Computed values

Within r2SCAN ΔSCF on r2SCAN+rVV10 geometries, an O atom (in C2H3O2; bonded to C, and to Y of the surface) of reacted acetic acid (split into C2H3O2 (on Y) and H (on O)) on clean bixbyite Y2O3(111) surface (coverage 0.52 per nm²) (remark: not checked against measurements; other products may be lower) is found to have an E_B(O 1s) − E_B(O 1s, O bonded to C in AcOH gas) of -1.34 eV, an initial-state term of ΔE_B(O 1s) relative to O attached to C in AcOH gas of 0.28 eV and an O 1s BE shift due to final-state effects, referenced to O bound to C in AcOH vapor of -1.62 eV.